First-principles data

Formula, Case, Theory, Remark, "Removal energy (at the easiest site found, with any ligands taken from the surface) [eV]"
Si(110) with one H on every top Si atom after H→F exchange of 9.6 per nm², "removal of one surface atom as SiF2(g), 1.25 nm² slab cell", HSE06//r2SCAN+rVV10, not checked against measurements; an upper bound, 3.23